## TaFe6Ge6 in P6/mmm
DFT (PBE) results
highest magnetic moment on any atom: 2.04 μB
magnetisation μ0M: 0.00 T
abs((N_↑ − N_↓)/(N_↑ + N_↓)) at EF: 0.0 %
magnetic energy difference ΔE = E_other − EFM (lowest-energy other order): -46 meV per magnetic atom

## YMn4B4 in P4_2/nmc
DFT (r2SCAN) results
highest magnetic moment on any atom: 2.36 μB
magnetisation μ0M: 1.16 T
abs((N_↑ − N_↓)/(N_↑ + N_↓)) at EF: 29 %
magnetic energy difference ΔE = E_other − EFM (lowest-energy other order): 13 meV per magnetic atom

## CaAl2Si2O8 in P2_1
DFT (r2SCAN) results
calculated smallest direct band-gap energy Eg,dir: 5.51 eV

## Zn2Be4V3N9 in P1
r²SCAN+rVV10 results
average volume per atom: 9.5 Å³/atom